First-principles data

At the SOGGA11-X level, ZnPbSn2P3Sb (P1, No. 1) (+1% (100) biaxial strain, out-of-plane dimension fixed) shows a calculated minimum vertical band gap of 2.506 eV. At the HSE06 hybrid DFT level, CuGa3As2Te2 (P-4m2, No. 115) ((110) biaxial strain, ε = -0.5%) shows a calculated minimum vertical band gap of 0.964 eV. At the HISS level, InGa3Sb2As2 (R3m, No. 160) (remark: doubtful) shows a calculated minimum vertical band gap of 0.383 eV. At the DFT (PBEsol) level, Al8NP7 (P-4m2, No. 115) shows a calculated minimum vertical band gap of 0.828 eV. At the vdW-DF-cx level, CaMgPO4F (C2/c) (+3.38% shear strain between [100] and [010]) shows a calculated minimum vertical band gap of 5.876 eV. At the DD-RSH-CAM level, Rb2H2Te (C2/c) shows a calculated minimum vertical band gap of 5.163 eV. According to HSE06 hybrid DFT, Pb3Sn2SeTe4 (R3m) has a calculated minimum vertical band gap of 0.532 eV and a mh* (harmonic average over directions) of 0.092 m_0. According to DFT (PBEsol), InGa2N3 (P3m1, No. 156) ((0001) biaxial strain, ε = -1.2%) has a calculated minimum vertical band gap of 0.432 eV.